Calculated properties

Q: What does DFT-PBEsol give for the (1 0 0) facet of AlZnAu2La (I-4m2) (6.3 Å film)?
A: The surface energy is 1.25 J/m2.